When the (0001) face of ThNI (R-3m) is calculated with band alignment in G0W0 (on r²SCAN's bands), the G0W0 ionization potential is 6.74 eV and the EA (G0W0, most stable surface) is 3.67 eV. When the (100) face of ordered BeTe0.5Se0.5 (P-4m2) is calculated with band alignment in G0W0 (on r²SCAN's bands), the G0W0 ionization potential is 6.63 eV. When the (11-1) face of InSbO4 (P21/c) is calculated with band alignment in G0W0 (on r²SCAN's bands), the G0W0 ionization potential is 9.26 eV and the EA (G0W0, most stable surface) is 6.03 eV. When the (0001) face of rhombohedral YOCl is calculated with band alignment in G0W0 (on r²SCAN's bands), the G0W0 ionization potential is 9.62 eV and the EA (G0W0, most stable surface) is 2.88 eV.